First-principles data

Task: estimate the transition-state theory on rev-vdW-DF2//r²SCAN+rVV10 (no better than guessing on published processes) result for the initial uptake of tricarbonyl(trimethylenemethane)ruthenium after the inhibitor acetylacetone (enol) (100 Pa; a layer with a one-molecule gap in each cell wherever it stays) on bare Mo(110) versus amorphous SiO2 with 4.1 OH per nm² (precursor at 10 Pa) (remark: this method missed its lab check on sticking probabilities; first steps on ideal surfaces, not a film's selectivity; one patch of a glass that a learned potential made; the limits are for a further step that takes 1 s or no time; the reference surface relaxed to a lower form; the slab has a lower form; this approach missed its lab check on selectivity; uptake on Mo(110) is rough).
Answer: lower bound on the base-10 logarithm of the uptake rate on Mo(110) relative to SiO2 at 250 °C -0.6, lower bound on the base-10 logarithm of the uptake rate on Mo(110) relative to SiO2 at 350 °C -0.7, upper bound on log10 of the uptake-rate ratio, Mo(110) to SiO2, at 250 °C 1.8 and upper bound on log10 of the uptake-rate ratio, Mo(110) to SiO2, at 350 °C 3.3